DFT results

InGaZnO$_4$ (amorphous, quench rate = 270 K/ps), O atom (bonded to 1 In, 2 Ga and 1 Zn; to 1 In, 1 Ga and 1 Zn without the defect; 3.25 Å from the defect) at interstitial H (charge -1; as a hydroxyl; nearest metals Ga at 2.5 Å, In at 2.7 Å, Zn at 3.0 Å, In at 3.4 Å and In at 3.5 Å); LAK on r2SCAN geometries (remark: such values missed their lab check; a learned potential made the glass; it may ionize in a larger cell; metals trap two of the electrons, and in HSE06 such forms are almost never as stable as charge +1); C_Q (e²qQ/h) of ¹⁷O 4.41 MHz
amorphous InGaZnO_x (In/Ga/Zn molar ratio 4/1/1), O atom (bonded to 2 In, 1 Ga and 1 Zn at 1.90 to 2.27 Å), quenched structure 1, no defects; r2SCAN with semicore states (remark: such values missed their lab check; a learned potential made the glass; the sign means little, as η is near 1); C_Q (e²qQ/h) of ¹⁷O -2.57 MHz
amorphous In-Ga-Zn oxide (In:Ga:Zn = 2:1:2), O atom (bonded to 2 Ga and 1 Zn; 2.41 Å from the defect) at interstitial H (charge -1; as H on metal; nearest metals Zn at 1.6 Å, Zn at 1.7 Å, Ga at 2.8 Å, Zn at 3.3 Å and Ga at 3.3 Å); LAK on r2SCAN geometries (remark: such values missed their lab check; a learned potential made the glass; usually not the lowest form at this charge; the sign means little, as η is near 1); C_Q (e²qQ/h) of ¹⁷O -4.45 MHz
amorphous ternary oxide containing indium and zinc in a mole ratio of 1 to 1, O atom (bonded to 1 In and 2 Zn; 2.22 Å from the defect) at an O vacancy (charge +2; the missing O was bonded to 3 In and 2 Zn; nearest metals In at 2.0 Å, In at 2.4 Å, Zn at 2.5 Å, Zn at 2.7 Å and In at 2.7 Å); LAK on r2SCAN geometries (remark: such values missed their lab check; a learned potential made the glass); C_Q (e²qQ/h) of ¹⁷O 3.80 MHz